{"formula": "4H-SiC", "case": "chlorine–carbon complex (Cl_C–C_Si), ground-state configuration in each charge state", "xc": "HSE06", "remark": "not checked against measurements", "ΔE^f (q = +2, E_F = E_v, hydrostatic, ΔV/V_0 = -1.5%) [meV]": 41, "ΔE^f (q = +2, E_F = E_v, hydrostatic, ΔV/V_0 = +1.5%) [meV]": -45, "formation energy at -2% (001) biaxial strain relative to the unstrained crystal, charge state +2, Fermi level at the valence band maximum [meV]": 347, "formation energy at +2% (001) biaxial strain relative to the unstrained crystal, charge state +2, Fermi level at the valence band maximum [meV]": -66, "E_form(ε = -1%) − E_form(ε = 0), uniaxial σ ∥ [100], q = +2, E_F = E_V, lowest-energy orientation [meV]": 88, "E_form(ε = +1%) − E_form(ε = 0), uniaxial σ ∥ [100], q = +2, E_F = E_V, lowest-energy orientation [meV]": -20}
{"formula": "monoclinic HfO2", "sg": "P21/c", "case": "yttrium–lutetium complex (Y_Hf–Lu_Hf), ground-state configuration in each charge state", "xc": "HSE06", "remark": "the pair may not be bound; not checked against measurements", "ΔE^f (q = -2, E_F = E_v, hydrostatic, ΔV/V_0 = -1.5%) [meV]": 271, "ΔE^f (q = -2, E_F = E_v, hydrostatic, ΔV/V_0 = +1.5%) [meV]": -253, "formation energy at -2% (001) biaxial strain relative to the unstrained crystal, charge state -2, Fermi level at the valence band maximum [meV]": 624, "formation energy at +2% (001) biaxial strain relative to the unstrained crystal, charge state -2, Fermi level at the valence band maximum [meV]": -519, "ΔE_f (q = -2, E_F = E_VBM) at -1% strain under uniaxial stress along [100] [meV]": 149, "ΔE_f (q = -2, E_F = E_VBM) at +1% strain under uniaxial stress along [100] [meV]": -152}
{"formula": "c-In2O3", "case": "tungsten–nitrogen complex (W_In–N_O), ground-state configuration in each charge state", "xc": "HSE06", "remark": "the pair may not be bound; not checked against measurements", "ΔE^f (q = +4, E_F = E_v, hydrostatic, ΔV/V_0 = -1.5%) [meV]": 138, "ΔE^f (q = +4, E_F = E_v, hydrostatic, ΔV/V_0 = +1.5%) [meV]": -141, "strain-induced change in formation energy of the defect in charge state +4 with the Fermi level at the valence band maximum, most favourable orientation, (001) biaxial strain of -2% [meV]": 239, "strain-induced change in formation energy of the defect in charge state +4 with the Fermi level at the valence band maximum, most favourable orientation, (001) biaxial strain of +2% [meV]": -181, "E_form(ε = -1%) − E_form(ε = 0), uniaxial σ ∥ [110], q = +4, E_F = E_V, lowest-energy orientation [meV]": 6, "E_form(ε = +1%) − E_form(ε = 0), uniaxial σ ∥ [110], q = +4, E_F = E_V, lowest-energy orientation [meV]": -52}
{"formula": "low quartz (SiO2)", "case": "boron–aluminum complex (B_Si–Al_Si), ground-state configuration in each charge state", "xc": "HSE06", "remark": "the pair may not be bound; not checked against measurements", "ΔE^f (q = -2, E_F = E_v, hydrostatic, ΔV/V_0 = -1.5%) [meV]": -12, "ΔE^f (q = -2, E_F = E_v, hydrostatic, ΔV/V_0 = +1.5%) [meV]": 5, "formation energy at -2% (001) biaxial strain relative to the unstrained crystal, charge state -2, Fermi level at the valence band maximum [meV]": -6, "formation energy at +2% (001) biaxial strain relative to the unstrained crystal, charge state -2, Fermi level at the valence band maximum [meV]": -34, "E_form(ε = -1%) − E_form(ε = 0), uniaxial σ ∥ [100], q = -2, E_F = E_V, lowest-energy orientation [meV]": -23, "E_form(ε = +1%) − E_form(ε = 0), uniaxial σ ∥ [100], q = -2, E_F = E_V, lowest-energy orientation [meV]": -49}
{"formula": "GaN", "case": "beryllium–lithium complex (Be_i–Li_Ga), ground-state configuration in each charge state", "xc": "HSE06", "remark": "not checked against measurements", "ΔE^f (q = +1, E_F = E_v, hydrostatic, ΔV/V_0 = -1.5%) [meV]": 40, "ΔE^f (q = +1, E_F = E_v, hydrostatic, ΔV/V_0 = +1.5%) [meV]": -43, "formation energy at -2% (001) biaxial strain relative to the unstrained crystal, charge state +1, Fermi level at the valence band maximum [meV]": 134, "formation energy at +2% (001) biaxial strain relative to the unstrained crystal, charge state +1, Fermi level at the valence band maximum [meV]": -32, "E_form(ε = -1%) − E_form(ε = 0), uniaxial σ ∥ [100], q = +1, E_F = E_V, lowest-energy orientation [meV]": 24, "E_form(ε = +1%) − E_form(ε = 0), uniaxial σ ∥ [100], q = +1, E_F = E_V, lowest-energy orientation [meV]": -14}
{"formula": "AlN", "case": "magnesium–lithium complex (Mg_Al–Li_Al), ground-state configuration in each charge state", "xc": "HSE06", "remark": "the spin is unsure; not checked against measurements", "change in defect formation energy at -1.5% volumetric strain under hydrostatic deformation, charge state 0 [meV]": 181, "change in defect formation energy at +1.5% volumetric strain under hydrostatic deformation, charge state 0 [meV]": -188, "E_form(ε_biax = -2%) − E_form(ε_biax = 0), (001) plane, q = 0 [meV]": 418, "E_form(ε_biax = +2%) − E_form(ε_biax = 0), (001) plane, q = 0 [meV]": -535, "ΔE_form (-1% strain, uniaxial stress ∥ [100], q = 0, most stable orientation) [meV]": 77, "ΔE_form (+1% strain, uniaxial stress ∥ [100], q = 0, most stable orientation) [meV]": -93}